DFT results

compound	symmetry	method	maximum spin moment within an atomic sphere [μ_B]	energy difference E_non-AM − E_AM between the most stable non-altermagnetic and altermagnetic orders [meV per magnetic atom]
K3MnO3	P2_1/c, No. 14	r²SCAN+U	3.11	-24